Computed values

Formula	Method	Remark	Result
reaction cyclo[C(CCH)CCHCHCH]* → cyclo[C(C)CCHCHCH]* + CH* on Ni/Si-terminated NiSi(111)	rev-vdW-DF2	a much lower path may exist	d(C–C) at the saddle point for the bond being cleaved 2.52 angstrom; magnitude of the imaginary frequency at the transition state in the rigid-slab approximation 25 cm-1; total net Bader charge of the adsorbed species in the TS geometry -3.48 e; E<sub>ZPE</sub>(TS) − E<sub>ZPE</sub>(IS) -0.09 eV
gaseous Mo(iPrCp)2H2	ωB97M-V//PBE0-D3(BJ)	-	spin multiplicity of the lowest-energy spin state 1